| compound | symmetry | system | theory | remark | result |
|---|---|---|---|---|---|
| Mg4La2RhAg | Amm2, No. 38 | neutral Mg monovacancy (next to 2 Ag, 5 La, 4 Mg and 1 Rh), 32-atom cell | DFT-HSE06 | - | mean density of states in a window of roughly ±0.4 eV centred on EF 0.537 states/eV per atom |
| Ni2CuIn2 | P-3m1, No. 164 | (10-10) surface, 3.6 Å film | DFT-HSE06 | doubtful | mean density of states in a window of roughly ±0.2 eV centred on EF 0.460 states/eV per atom |
| SnSi3C | Imm2, No. 44 | (010) surface, 5.6 Å film | DFT-HSE06 | - | E_vac − EF 4.54 eV |
| HfTi3P2 | I4mm, No. 107 | neutral Hf monovacancy, 30-atom cell, from the pure elements | DFT-r2SCAN | - | formation enthalpy 3.66 eV |
| VPt12Pd3 | P4/mmm, No. 123 | Au-on-Pt substitution (site 3 of 5), 8.33% Au | TASK | - | mean density of states in a window of roughly ±0.4 eV centred on EF 1.233 states/eV per atom |
| NiCuF6 | R-3, No. 148 | (11-20) surface, 4.9 Å film | DFT-PBEsol | - | largest local spin magnetic moment μ_spin 1.810 μ_B |
| Ba5In2Sn | Fmmm, No. 69 | Ga-on-Sn substitution, 1 in 4 | DFT-r2SCAN | - | cell length a 12.64 Å; cell length b 12.79 Å; c 17.53 Å; doped-site bond distance d_avg, averaged over the 8 nearest neighbours 3.696 Å; atomic volume change ΔΩ/Ω0 -0.396 % |
| Ti2ZnN MAX phase | - | P-on-N substitution, 1 in 8 | DFT-r2SCAN | - | ΔE_sub 3.59 eV |
| Ag4Cu | Cmcm, No. 63 | (001) surface, 8.0 Å film | DFT-PBEsol | - | surface energy 1.17 J m-2 |
| Pd3Au4 | Immm, No. 71 | (010) surface, 9.8 Å film | MS0 | - | mean density of states in a window of roughly ±0.2 eV centred on EF 0.731 states/eV per atom |
| HfGaF5 | C2/c, No. 15 | Nb-on-Hf substitution, 1 in 4 | DFT-r2SCAN | doubtful: differences from other cells or methods may come from unequal k-meshes, smearings or other settings | largest local spin magnetic moment μ_spin 0.538 μ_B |
| YSc4AlN6 | C2/m, No. 12 | (100) surface, 9.5 Å film | mTASK | - | valence band maximum below the vacuum level 2.49 eV |
| Ca6AlFeO2 | Fm-3m, No. 225 | - | DFT-PBEsol | doubtful | total magnetic moment per atom 0.13 Bohr magnetons per atom |
| Ti2Ni2AlBi | I-42d, No. 122 | - | DFT-r2SCAN | - | volume 16.9 Å3/atom |
| V4W5 | I4/mmm, No. 139 | neutral vanadium on the W site (14-fold site), 27-atom cell | DFT-PBEsol | - | mean density of states in a window of roughly ±0.4 eV centred on EF 0.881 states/eV per atom |
| Sn2ZrF8 | C2/m, No. 12 | - | DFT-HSE06 | - | hole effective mass (harmonic mean over directions) 1.145 m_0 |